## In(CH3)3* on clean ZrN(100), coverage 0.73 per nm², reacted: split into InC2H6 (on N and Zr) and CH3 (on Zr), 1 In-C bond opened
r2SCAN+rVV10 results
remark: this method missed its lab check; other products may be lower
adsorption energy with surface reaction, referenced to the gas-phase molecule (exothermic negative): -2.29 eV

## SiHMe3 adsorbed on bare GaN(10-10), coverage 1.01 per nm², reacted: split into SiC2H7 (on N) and CH3 (on Ga), 1 Si-C bond opened
ωB97M-V//r2SCAN+rVV10 results
remark: not checked against measurements; other products may be lower
adsorption energy with surface reaction, referenced to the gas-phase molecule (exothermic negative): -2.84 eV

## hexafluoroacetylacetone (enol) adsorbed on hydroxylated bixbyite In2O3(111), with 3.4 bridging OH per nm², coverage 0.56 per nm², reacted: split into C5HO2F6 (on In) and H (on O), 1 O-H bond opened
HSE06-D3//r2SCAN+rVV10 results
remark: not checked against measurements; other products may be lower
adsorption energy with surface reaction, referenced to the gas-phase molecule (exothermic negative): -1.91 eV

## adsorbed HBr on clean GaP(110), coverage 0.80 per nm², reacted: split into Br (on Ga) and H (on P), 1 Br-H bond opened
HSE06-D3//r2SCAN+rVV10 results
remark: the same calculation in r2SCAN+rVV10 missed its lab check; other products may be lower
adsorption energy with surface reaction, referenced to the gas-phase molecule (exothermic negative): -1.83 eV

## OH on α-cristobalite SiO2 (101) with 4.9 Si-H groups per square nanometre, coverage 0.61 per nm², reacted: its O on 1 Si, H came loose from the slab, and in the surface 1 Si-H bond opened
rev-vdW-DF2//r2SCAN+rVV10 results
remark: not checked against measurements; other products may be lower
adsorption energy with surface reaction, referenced to the gas-phase molecule (exothermic negative): -1.72 eV

## MoCl5 adsorbed on Si(100)-(2×1), with one F on each dimer atom, coverage 0.85 per nm², reacted: split into MoCl4 (on Si) and Cl (on Si), 1 Mo-Cl bond opened
rev-vdW-DF2//r2SCAN+rVV10 results
remark: not checked against measurements; other products may be lower
adsorption energy with surface reaction, referenced to the gas-phase molecule (exothermic negative): -0.52 eV

## XeF2 on bare h-La2O3(0001), coverage 0.83 per nm², reacted: split into Xe (on La) and 2 × F (on La), 2 Xe-F bonds opened
HSE06-D3//r2SCAN+rVV10 results
remark: not checked against measurements; other products may be lower
adsorption energy with surface reaction, referenced to the gas-phase molecule (exothermic negative): -4.56 eV

## SiH3(NMe2) adsorbed on bare 4H-SiC(11-20), coverage 0.93 per nm², reacted: split into SiC2H8N (on C and Si) and H (on Si), 1 Si-H bond opened
RPBE-D3//r2SCAN+rVV10 results
remark: the same calculation in r2SCAN+rVV10 missed its lab check; other products may be lower
adsorption energy with surface reaction, referenced to the gas-phase molecule (exothermic negative): -3.95 eV

## F2 adsorbed on the clean Al(111) surface, coverage 0.91 per nm², reacted: split into 2 × F (on Al), 1 F-F bond opened
vdW-DF2 results
remark: the same calculation in r2SCAN+rVV10 missed its lab check
adsorption energy with surface reaction, referenced to the gas-phase molecule (exothermic negative): -8.80 eV

## adsorbed ClF3 on clean Cu2O(111), coverage 0.81 per nm², reacted: split into Cl (on Cu) and 3 × F (on Cu), 3 Cl-F bonds opened
RPBE-D3//r2SCAN+rVV10 results
remark: not checked against measurements; its spin isn't that in which it was relaxed; the gap nearly closes, so it's sensitive to the cell and method; distant slab atoms move, so it may depend on the cell's size; the surface is metastable, as it has a lower form
adsorption energy with surface reaction, referenced to the gas-phase molecule (exothermic negative): -6.75 eV

## CF2 adsorbed on GaAs(100)-(2×2), ending in As dimers with one H each, coverage 0.78 per nm², reacted: its C on 2 As, inserted into a surface bond, and in the surface 1 As-As bond opened
RPBE-D3//r2SCAN+rVV10 results
remark: not checked against measurements; other products may be lower
adsorption energy with surface reaction, referenced to the gas-phase molecule (exothermic negative): -1.62 eV

## O3 adsorbed on InP(100)-(2×2), ending in P dimers with one H each, coverage 0.72 per nm², reacted: split into O (on In and P) and 2 × O (on P), 2 O-O bonds opened
ωB97M-V//r2SCAN+rVV10 results
remark: not checked against measurements; other products may be lower
adsorption energy with surface reaction, referenced to the gas-phase molecule (exothermic negative): -10.41 eV